HSE06 ΔSCF on r²SCAN+rVV10 geometries predicts that a surface Mg atom (bonded to 5 O, and to F of the adsorbate; level with the adsorbate-free surface's top heavy atom; one of 2 alike) beside intact adsorbed CF2 on clean (100)-oriented MgO surface (coverage 0.71 per nm²) (remark: its lab check passed, but had no case like this; its calibration, in a metal, may not carry over; at best metastable, as a reacted form is lower) has a BE(Mg 2p3/2) relative to E_vac of the surface prior to adsorption (single-line experimental calibration) of 54.26 eV.